Computed values

GAM run on SnNiCo₂ (P4/mmm, #123) finished: E_f = -0.06 eV per atom
mTASK run on NbTlNa₂O₄ (I-42m, #121), (110) biaxial strain, ε = +2% finished: conduction-band effective mass = 0.77 mₑ
rVV10 run on C₄H₁₂Br₄FeP (F-43m, #216), pressurized to 1 GPa finished: net magnetic moment μ = 0.23 μB per atom
PET-OMat-S (machine-learned potential) run on SrMgAg2Ga2 (P-3m1) finished: stiffness matrix element C44 = 20.50 GPa, ν_VRH = 0.280, polycrystalline longitudinal sound velocity = 3.700 km s⁻¹, polycrystalline transverse sound velocity = 2.046 km s⁻¹, θD^el = 240.5 K
HSE06 run on Al6Si5 (R-3c), at 10 GPa finished: calculated VBM–CBM gap = 0.85 eV
DD-RSH-CAM run on Pb2Al2O5 (Immm) finished: calculated lowest direct band-gap energy E_dir = 4.608 eV
r2SCAN run on SnMg₂Cs₄Si (Amm2, #38) finished: incompressibility = 12 GPa
r2SCAN+D3(BJ) run on C₂H₄O₂SSe (Pc, #7), pressurized to 3 GPa finished: conduction-band effective mass = 0.87 mₑ